We ran r2SCAN on a Ga atom (bonded to 4 O; 3.72 Å from the defect) at an O vacancy holding two H (charge 0; as two H on metals; the missing O was bonded to 2 In, 1 Ga and 1 Zn; nearest metals Ga at 1.8 Å, In at 2.2 Å, In at 2.3 Å, Zn at 2.3 Å and In at 3.6 Å) in InGaZnO4 quenched into the amorphous state at 270 K ps⁻¹ (remark: not checked against measurements; a learned potential made the glass; with the core hole its sign may differ) and found that its initial-state Ga 1s binding-energy shift (relative to its element's mean in the defect-free film) is -0.07 eV and its initial-state Ga 1s binding-energy shift (relative to the same atom without the defect) is 0.01 eV.